gas-phase DEA reaction GeF₂I₂ + e⁻ → GeFI₂⁻ + F by CCSD(T)//ωB97X-D3(BJ) (remark: not checked against measurements) -> thermochemical threshold energy at 0 K 1.27 eV
AlN (wurtzite), Mg content 16.7% and Ti content 16.7% of cation sites, (0001) growth plane, +2% biaxial strain, disorder represented by a single quasi-random Al₃₂Mg₈Ti₈N₄₈ supercell by PBEsol (remark: the same calculation in r2SCAN+rVV10 missed its lab check) -> electromechanical coupling kt² 27.1 %